Computed values

crystal	space group	case	functional	remark	result
Y₅LaAs₆	C2/m, No. 12	(010) surface, t_film = 18.5 Å	r2SCAN+SOC	-	density of states within about 0.2 eV of the Fermi level 0.176 states/eV per atom
Ni₄CoFe	Pmm2, No. 25	-	r2SCAN+rVV10	-	density of states within about 0.2 eV of the Fermi level 0.822 states/eV per atom; spin polarisation near the Fermi level -64.29 %; largest spin moment on one atom 3.023 μB
Au₃Pd₄	Immm, No. 71	-	HSE	-	density of states within about 0.2 eV of the Fermi level 0.557 states/eV per atom
SrPt2Si	P6222	(11-20) surface, 10.3 Å film	HSE12s	-	density of states within about 0.2 eV of the Fermi level 0.267 states/eV per atom
Sn₂Cu	Fm3̄m, No. 225	(111) surface, t_film = 11.1 Å	HSE	doubtful	density of states within about 0.2 eV of the Fermi level 0.428 states/eV per atom
Sn₂VSe₆	R3̄, No. 148	-	TM	not the ground state; doubtful	density of states within about 0.2 eV of the Fermi level 0.460 states/eV per atom
PrCo2B2	I4/mmm	-	GGA-PBEsol	-	density of states within about 0.2 eV of the Fermi level 1.396 states/eV per atom; spin polarisation near the Fermi level 77.41 %; largest spin moment on one atom 1.811 μB
SnAg₂Pd₃	Cmmm, No. 65	-	HSE	-	density of states within about 0.2 eV of the Fermi level 0.208 states/eV per atom
Cu₄ScY₅	P4/mmm, No. 123	(110) surface, t_film = 9.7 Å	GGA-PBEsol	-	density of states within about 0.2 eV of the Fermi level 1.100 states/eV per atom
CoRu₂Sc₃	P4/mmm, No. 123	(101) surface, t_film = 11.9 Å	r²SCAN	-	density of states within about 0.2 eV of the Fermi level 0.849 states/eV per atom
V3Cr2	I4/mmm	(001) surface, 7.3 Å film	optB86b-vdW	-	density of states within about 0.2 eV of the Fermi level 1.154 states/eV per atom
Al₂NiY	Cmmm, No. 65	-	HSE	-	density of states within about 0.2 eV of the Fermi level 0.472 states/eV per atom
Pt2Cu	-	(0001) film, about 13 Å thick	LDA	doubtful	density of states within about 0.2 eV of the Fermi level 1.048 states/eV per atom
Pd2NiAu	R-3m	(10-10) surface, 4.8 Å film	HISS	-	density of states within about 0.2 eV of the Fermi level 0.242 states/eV per atom; spin polarisation near the Fermi level -14.03 %; largest spin moment on one atom 1.557 μB
Al₄Mo	I4/m, No. 87	(100) surface, t_film = 13.1 Å	HISS	-	density of states within about 0.2 eV of the Fermi level 0.257 states/eV per atom
GeSeTe	P2₁/m, No. 11	2D sheet, 2-layer-thick film	LDA	-	density of states within about 0.2 eV of the Fermi level 0.044 states/eV per atom
L1₂-ordered AgPt₃	-	(311) surface, t_film = 5.9 Å	HSE	-	density of states within about 0.2 eV of the Fermi level 0.672 states/eV per atom
CuPtCo	I4mm, No. 107	-	HSE	-	density of states within about 0.2 eV of the Fermi level 0.279 states/eV per atom; spin polarisation near the Fermi level -18.10 %; largest spin moment on one atom 2.319 μB
ZnMn₂C	R3̄m, No. 166	-	HSE	-	density of states within about 0.2 eV of the Fermi level 0.259 states/eV per atom; spin polarisation near the Fermi level -12.42 %; largest spin moment on one atom 2.815 μB
WRh3	I4/mmm	(100) surface, 9.5 Å film	SOGGA	-	density of states within about 0.2 eV of the Fermi level 0.909 states/eV per atom
La2NiGa6	Fm-3m	(111) surface, 10.2 Å film	SOGGA	-	density of states within about 0.2 eV of the Fermi level 0.566 states/eV per atom
Pb₂Pt	I4/mcm, No. 140	(100) surface, t_film = 7.0 Å	r²SCAN	doubtful	density of states within about 0.2 eV of the Fermi level 0.368 states/eV per atom
AlPt₅	Cmmm, No. 65	(010) surface, t_film = 5.8 Å	GGA-PBEsol	-	density of states within about 0.2 eV of the Fermi level 0.868 states/eV per atom
AgBaSi	Immm, No. 71	-	r2SCAN+SOC	-	density of states within about 0.2 eV of the Fermi level 0.605 states/eV per atom